formula, case, functional, remark, result
clean α-Al₂O₃(0001) surface, "surface Al atom (bonded to 3 O, and to Cl of the adsorbate; 0.3 Å above the adsorbate-free surface's top heavy atom; one of 3 alike) beside intact adsorbed InCl3, adsorbed at an areal density of 0.73/nm²", HSE06 ΔSCF on r2SCAN+rVV10 geometries, "its lab check passed, but had no case like this; its calibration, in a metal, may not carry over", "EB(Al 2p3/2) (adsorbate-free surface E_vac = 0, calibrated to one experimental line) 79.02 eV"
clean Al(111), "surface Al atom (bonded to 7 Al, and to C of the adsorbate; 0.4 Å above the adsorbate-free surface's top heavy atom; one of 2 alike) beside intact adsorbed C2H4, adsorbed at an areal density of 0.91/nm²", RPBE ΔSCF on r2SCAN+rVV10 geometries, "its lab check passed, but had no case like this", Al 2p3/2 core-level binding energy relative to EF (calibrated against one experimental peak) 72.52 eV; Al 2p3/2 relative binding energy (substrate line set to zero) -0.13 eV